First-principles data

1. RbMgRhCl6 [P312, No. 149], (11-20)-oriented surface, 12.5 Å film: DFT (PBEsol) conduction band minimum below the vacuum level 5.58 eV
2. CsRbCaCl4 [I4mm, No. 107], (100)-oriented surface, 13.3 Å film: GAM conduction band minimum below the vacuum level 1.48 eV
3. InTe [R-3m], sheet, 2 layers: optB86b-vdW conduction band minimum below the vacuum level 4.35 eV
4. Ga2SSeTe [Cm], (010) surface, 7.8 Å film: MS1 conduction band minimum below the vacuum level 3.73 eV
5. NaSrAs [F-43m, No. 216], (110)-oriented surface, 15.1 Å film: SOGGA conduction band minimum below the vacuum level 2.69 eV
6. SrBiO2Br [P21/m, No. 11], (010)-oriented surface, 10.6 Å film: r2SCAN meta-GGA conduction band minimum below the vacuum level 1.90 eV
7. Sb2OS2 [Cmc21, No. 36], (100)-oriented surface, 7.7 Å film: HISS+SOC (remark: doubtful: the cells may differ in a second way, such as a distortion that only some of them made, so their differences needn't come from the stated change) conduction band minimum below the vacuum level 3.79 eV
8. K4OBr2 [I4/mmm], (100) surface, 7.7 Å film: HSE06 hybrid DFT conduction band minimum below the vacuum level 1.47 eV
9. Ga3P2As [Cc, No. 9], (010)-oriented surface, 5.8 Å film: HISS conduction band minimum below the vacuum level 4.73 eV
10. Sn2BiSbSe5 [Cm], (010) surface, 8.8 Å film: r2SCAN meta-GGA conduction band minimum below the vacuum level 4.28 eV
11. In2TeMoO8 [Cmmm, No. 65], (010)-oriented surface, 10.4 Å film: r²SCAN+D3(BJ)-ATM conduction band minimum below the vacuum level 5.27 eV
12. Sr2Sn [Pnma, No. 62], (001)-oriented surface, 15.0 Å film: HSEsol conduction band minimum below the vacuum level 2.26 eV
13. HgZnTe2 [I-42d], (110) surface, 13.4 Å film: HSE06 hybrid DFT conduction band minimum below the vacuum level 3.90 eV
14. PdCuBr6 [C2/m, No. 12], freestanding sheet, 1 layer: rVV10 conduction band minimum below the vacuum level 6.13 eV
15. ScBiSb2Se6, V_{Se} (q = 0) center (site 6 of 6) in a sheet, 20-atom cell: mTASK (remark: doubtful) conduction band minimum below the vacuum level 3.92 eV
16. Hf3S3Se2Te, freestanding sheet: AM05 (remark: doubtful) conduction band minimum below the vacuum level 4.92 eV
17. Ge2Si7C [R3m, No. 160], (11-20)-oriented surface, 3.7 Å film: sX-LDA (remark: doubtful: this k-mesh is coarse for a metal) conduction band minimum below the vacuum level 4.67 eV
18. Hf2Pt3S7Se3 [Cm], sheet, 1 layer: HSEsol+SOC conduction band minimum below the vacuum level 4.55 eV
19. CsLiI2 [Immm, No. 71], (100)-oriented surface, 11.7 Å film: HSE06 hybrid DFT conduction band minimum below the vacuum level 1.61 eV
20. InGaSeTe [P3m1, No. 156], freestanding sheet, 3 layers: DFT-LDA (remark: doubtful: the smearing may have much effect on the result) conduction band minimum below the vacuum level 5.53 eV
21. La2WN4 [Fddd], (001) surface, 13.1 Å film: DFT (PBEsol) conduction band minimum below the vacuum level 3.82 eV
22. CaFAt [P4/nmm, No. 129], freestanding sheet, 2 layers: vdW-DF2 conduction band minimum below the vacuum level 2.94 eV
23. CsPdCl3 [Ibam, No. 72], (110)-oriented surface, 8.3 Å film: r²SCAN+rVV10 conduction band minimum below the vacuum level 4.21 eV
24. YSO [Cmce, No. 64], (110)-oriented surface, 10.2 Å film: DFT-LDA conduction band minimum below the vacuum level 2.77 eV
25. PbVO3Cl [Pnma, No. 62], (001)-oriented surface, 10.7 Å film: r²SCAN+rVV10 conduction band minimum below the vacuum level 5.48 eV
26. Rb2PdF6 [Fm-3m, No. 225], (111)-oriented surface, 9.9 Å film: HSE06 hybrid DFT conduction band minimum below the vacuum level 3.82 eV
27. Mg2Zn3S5 [I-4m2, No. 119], (100)-oriented surface, 7.7 Å film: r2SCAN meta-GGA conduction band minimum below the vacuum level 3.22 eV
28. NaSnF2Br [P21/m, No. 11], (010)-oriented surface, 8.1 Å film: DFT (PBEsol) conduction band minimum below the vacuum level 2.32 eV
29. CdAt2 [R-3m, No. 166], freestanding sheet, 4 layers: TASK conduction band minimum below the vacuum level 3.23 eV
30. PbF3, (001)-oriented film, about 9 Å thick, with Cl for the outermost F: MVS conduction band minimum below the vacuum level 5.17 eV
31. AlB2P2As [C2, No. 5], (100)-oriented surface, 5.1 Å film: r2SCAN meta-GGA conduction band minimum below the vacuum level 4.91 eV
32. RbCdGeAs2 [P-1, No. 2], (001)-oriented surface, 12.2 Å film: HSE06 hybrid DFT conduction band minimum below the vacuum level 2.80 eV